{"compound": "amorphous InGaZnO4 surface with OH at an areal density of 6.9 nm⁻²", "system": "surface Ga atom (bonded to 4 O, and to N of the adsorbate; 1.1 Å below the adsorbate-free surface's top heavy atom) beside the adsorbed product of the step O-In(NMe2)2* + H2O → O-In(NMe2)(OH)* + HNMe2 (earlier: In(NMe2)3 monomer binds at O-H and loses NMe2 as HNMe2), adsorbed at an areal density of 0.86/nm²", "method": "r2SCAN on r2SCAN+rVV10 geometries", "remark": "one small patch, and a learned potential made the glass; the surface is metastable, as it has a lower form; the product may have lower forms", "ground-state Bader charge of Ga [e]": 1.87, "Bader charge on Ga in the core-hole state, including the charge of the hole [e]": 2.24}
{"compound": "gallium nitride", "system": "Si_N defect, charge state -1", "method": "r2SCAN", "average net Bader charge of 4 gallium atoms at a distance of 2.2 Å from the defect centre [e]": 1.09, "Q_Ga (Bader, single atom at r = 3.2 Å from the defect centre) [e]": 1.62, "average net Bader charge of 11 nitrogen atoms at a distance of 3.3 Å from the defect centre [e]": -1.61}
{"compound": "gallium arsenide", "system": "Sn_As defect, charge -1, atom: Ga with 3 As at 2.46 Å and 1 Sn at 2.53 Å, 2.5 Å from the defect", "method": "r2SCAN", "ground-state Bader charge of Ga [e]": 0.47, "Bader charge difference Δq of Ga (defective minus pristine crystal) [e]": -0.20}
{"compound": "beta-Ga2O3", "space_group": "C2/m", "system": "F on O's site next to S on O's site, charge +1, on the O site with 3 Ga at 1.84 to 1.94 Å, atom: Ga with 3 O at 1.81 to 1.83 Å and 1 F at 1.95 Å, 1.9 Å from the defect", "method": "r2SCAN", "ground-state Bader charge of Ga [e]": 1.93, "Bader charge difference Δq of Ga (defective minus pristine crystal) [e]": 0.02}